Calculated properties

When ScTiAuGa in P4mm is calculated with MACE-MPA-0 (machine-learned potential), the GH is 43.11 GPa, the Young's modulus (Voigt–Reuss–Hill average) is 113.2 GPa, the elastic stiffness coefficient c11 is 139.2 GPa, the elastic stiffness coefficient c12 is 60.38 GPa, the elastic stiffness coefficient c13 is 93.79 GPa and the elastic stiffness coefficient c33 is 145.8 GPa.

When Sc2AsPSe8 in C2 is calculated with rVV10, the GH is 15.61 GPa, the Young's modulus (Voigt–Reuss–Hill average) is 40.27 GPa, the Poisson's ratio (Voigt–Reuss–Hill average) is 0.290, the vL (polycrystal) is 3.462 km s⁻¹ and the polycrystalline shear wave velocity is 1.884 km s⁻¹.

We ran MACE-MPA-0 (machine-learned potential) on Ag2PbSiTe4 in I-42m and found that its GH is 6.89 GPa, its Young's modulus (Voigt–Reuss–Hill average) is 19.20 GPa, its elastic stiffness coefficient c11 is 53.78 GPa, its elastic stiffness coefficient c12 is 34.15 GPa, its elastic stiffness coefficient c13 is 25.73 GPa and its elastic stiffness coefficient c33 is 26.25 GPa.

We ran PET-OMAD-S (machine-learned potential) on BaSr3Mg2As2P2 in Cm and found that its GH is 24.69 GPa, its Young's modulus (Voigt–Reuss–Hill average) is 61.69 GPa, its maximum zone-centre vibrational frequency of the computational cell is 307.3 cm-1, its mixing energy relative to BaSr3Mg2As4 and BaSr3Mg2P4 in the Cm structure is -6.910 meV per atom, its Poisson's ratio (Voigt–Reuss–Hill average) is 0.249 and its vL (polycrystal) is 4.352 km s⁻¹.

When YSc3In2N6 in P3m1 is calculated with PET-OMat-S (machine-learned potential), the GH is 111.9 GPa, the Young's modulus (Voigt–Reuss–Hill average) is 277.1 GPa, the elastic stiffness coefficient c11 is 343.4 GPa, the elastic stiffness coefficient c12 is 103.0 GPa, the elastic stiffness coefficient c13 is 86.29 GPa and the elastic stiffness coefficient c33 is 348.3 GPa.

When VRuGe in P-6m2 is calculated with PET-MAD-S 1.6 (machine-learned potential), the GH is 46.57 GPa, the Young's modulus (Voigt–Reuss–Hill average) is 129.4 GPa, the elastic stiffness coefficient c11 is 341.9 GPa, the elastic stiffness coefficient c12 is 261.2 GPa, the elastic stiffness coefficient c13 is 54.03 GPa and the elastic stiffness coefficient c33 is 367.7 GPa.

We ran PET-OMat-S (machine-learned potential) on AgSn2Sb3 in Cc and found that its GH is 10.77 GPa, its Young's modulus (Voigt–Reuss–Hill average) is 29.46 GPa, its Poisson's ratio (Voigt–Reuss–Hill average) is 0.367, its vL (polycrystal) is 3.042 km s⁻¹, its polycrystalline shear wave velocity is 1.392 km s⁻¹ and its Debye temperature derived from elastic moduli is 142.3 K.

When Ca4MgZnO6 in C2/m is calculated with HSE06, the GH is 65.41 GPa, the Young's modulus (Voigt–Reuss–Hill average) is 168.0 GPa, the maximum zone-centre vibrational frequency of the computational cell is 549.2 cm-1, the mixing energy relative to Ca2ZnO3 and Ca2MgO3 in the P-3m1 structure is -0.313 meV per atom, the Poisson's ratio (Voigt–Reuss–Hill average) is 0.284 and the vL (polycrystal) is 7.458 km s⁻¹.

When V2AgCu in P4mm is calculated with PET-MAD-S 1.6 (machine-learned potential), the GH is 50.70 GPa, the Young's modulus (Voigt–Reuss–Hill average) is 136.5 GPa, the elastic stiffness coefficient c11 is 187.7 GPa, the elastic stiffness coefficient c12 is 145.8 GPa, the elastic stiffness coefficient c13 is 123.2 GPa and the elastic stiffness coefficient c33 is 177.3 GPa.

We ran PET-MAD-S 1.6 (machine-learned potential) on Rh2PtIn in I4/mmm and found that its GH is 70.74 GPa, its Young's modulus (Voigt–Reuss–Hill average) is 190.2 GPa, its elastic stiffness coefficient c11 is 275.9 GPa, its elastic stiffness coefficient c12 is 149.7 GPa, its elastic stiffness coefficient c13 is 179.8 GPa and its elastic stiffness coefficient c33 is 260.6 GPa.

We ran PET-OMat-S (machine-learned potential) on WFeCoSi in F-43m and found that its GH is 63.01 GPa, its Young's modulus (Voigt–Reuss–Hill average) is 174.2 GPa, its elastic stiffness coefficient c11 is 290.2 GPa, its elastic stiffness coefficient c12 is 224.8 GPa, its elastic stiffness coefficient c44 is 97.58 GPa and its Poisson's ratio (Voigt–Reuss–Hill average) is 0.382.

When V2CN in P-6m2 is calculated with PET-OMat-S (machine-learned potential), the GH is 86.24 GPa, the Young's modulus (Voigt–Reuss–Hill average) is 231.7 GPa, the Poisson's ratio (Voigt–Reuss–Hill average) is 0.343, the vL (polycrystal) is 8.421 km s⁻¹, the polycrystalline shear wave velocity is 4.114 km s⁻¹ and the Debye temperature derived from elastic moduli is 629.9 K.

When TaNbAs4 in Cm is calculated with PBEsol, the GH is 100.9 GPa, the Young's modulus (Voigt–Reuss–Hill average) is 244.8 GPa, the Poisson's ratio (Voigt–Reuss–Hill average) is 0.213, the vL (polycrystal) is 5.552 km s⁻¹, the polycrystalline shear wave velocity is 3.352 km s⁻¹ and the Debye temperature derived from elastic moduli is 423.5 K.

When Ta4NbMo7 in I4/mmm is calculated with SevenNet-0 (machine-learned potential), the GH is 36.66 GPa, the Young's modulus (Voigt–Reuss–Hill average) is 104.4 GPa, the maximum zone-centre vibrational frequency of the computational cell is 191.5 cm-1, the mixing energy relative to TaMo2 and TaNb2 in the P4/mmm structure is -76.28 meV per atom, the Poisson's ratio (Voigt–Reuss–Hill average) is 0.424 and the vL (polycrystal) is 4.749 km s⁻¹.

We ran PET-MAD-S 1.6 (machine-learned potential) on RbZnAs in P4/nmm and found that its GH is 15.89 GPa, its Young's modulus (Voigt–Reuss–Hill average) is 38.13 GPa, its elastic stiffness coefficient c11 is 58.52 GPa, its elastic stiffness coefficient c12 is 11.80 GPa, its elastic stiffness coefficient c13 is 11.53 GPa and its elastic stiffness coefficient c33 is 22.64 GPa.

We ran PET-OMAD-S (machine-learned potential) on InGa2P2Sb in Cm and found that its GH is 32.36 GPa, its Young's modulus (Voigt–Reuss–Hill average) is 82.80 GPa, its Poisson's ratio (Voigt–Reuss–Hill average) is 0.279, its HV (empirical estimate) is 4.887 GPa, its vL (polycrystal) is 4.601 km s⁻¹ and its polycrystalline shear wave velocity is 2.547 km s⁻¹.

We ran SevenNet-l3i5 (machine-learned potential) on W4GeSi7 in Pmm2 and found that its GH is 96.32 GPa, its Young's modulus (Voigt–Reuss–Hill average) is 251.8 GPa, its Poisson's ratio (Voigt–Reuss–Hill average) is 0.307, its vL (polycrystal) is 5.893 km s⁻¹, its polycrystalline shear wave velocity is 3.109 km s⁻¹ and its Debye temperature derived from elastic moduli is 429.9 K.

We ran SevenNet-l3i5 (machine-learned potential) on ScInN2 in P-4m2 and found that its GH is 43.50 GPa, its Young's modulus (Voigt–Reuss–Hill average) is 117.1 GPa, its elastic stiffness coefficient c11 is 205.4 GPa, its elastic stiffness coefficient c12 is 70.80 GPa, its elastic stiffness coefficient c13 is 108.4 GPa and its elastic stiffness coefficient c33 is 156.3 GPa.

When Mg3Zn2Se5 in R-3m is calculated with MACE-MPA-0 (machine-learned potential), the GH is 32.96 GPa, the Young's modulus (Voigt–Reuss–Hill average) is 84.69 GPa, the elastic stiffness coefficient c11 is 113.6 GPa, the elastic stiffness coefficient c12 is 45.40 GPa, the elastic stiffness coefficient c13 is 38.42 GPa and the elastic stiffness coefficient c33 is 119.1 GPa.

We ran PET-MAD-S 1.6 (machine-learned potential) on YSc6InN8 in Cmmm and found that its GH is 139.3 GPa, its Young's modulus (Voigt–Reuss–Hill average) is 334.2 GPa, its Poisson's ratio (Voigt–Reuss–Hill average) is 0.199, its vL (polycrystal) is 8.529 km s⁻¹, its polycrystalline shear wave velocity is 5.227 km s⁻¹ and its Debye temperature derived from elastic moduli is 752.1 K.

When Mg3SnS4 in P4/mmm is calculated with HSE06, the GH is 43.41 GPa, the Young's modulus (Voigt–Reuss–Hill average) is 107.6 GPa, the elastic stiffness coefficient c11 is 120.8 GPa, the elastic stiffness coefficient c12 is 48.92 GPa, the elastic stiffness coefficient c13 is 33.35 GPa and the elastic stiffness coefficient c33 is 146.0 GPa.

We ran PET-OMat-S (machine-learned potential) on TaZnNi in P63/mmc and found that its GH is 59.26 GPa, its Young's modulus (Voigt–Reuss–Hill average) is 159.8 GPa, its elastic stiffness coefficient c11 is 260.1 GPa, its elastic stiffness coefficient c12 is 168.1 GPa, its elastic stiffness coefficient c13 is 101.5 GPa and its elastic stiffness coefficient c33 is 319.0 GPa.

We ran MACE-MPA-0 (machine-learned potential) on K6B2AsP3 in P1 and found that its GH is 8.71 GPa, its Young's modulus (Voigt–Reuss–Hill average) is 22.67 GPa, its maximum zone-centre vibrational frequency of the computational cell is 1077 cm-1, its mixing energy relative to K3BP2 and K3BAs2 in the C2/c structure is -2.057 meV per atom, its Poisson's ratio (Voigt–Reuss–Hill average) is 0.302 and its vL (polycrystal) is 3.933 km s⁻¹.

When CdHg3SSeTe2 in Amm2 is calculated with Stillinger-Weber (force field), the GH is 18.56 GPa, the Young's modulus (Voigt–Reuss–Hill average) is 49.34 GPa, the maximum zone-centre vibrational frequency of the computational cell is 340.3 cm-1, the mixing energy relative to Hg4SSeTe2 and Cd4SSeTe2 in the Amm2 structure is 2.154 meV per atom, the Poisson's ratio (Voigt–Reuss–Hill average) is 0.329 and the vL (polycrystal) is 3.122 km s⁻¹.